Computed values

cubic calcium titanate, at 8 GPa by BLYP (remark: without LO-TO splitting) → highest-frequency Γ mode without LO–TO splitting 605 cm-1
ScB2N3 (Fmm2, #42) by vdW-DF-cx → mh* (harmonic average over directions) 1.043 m_e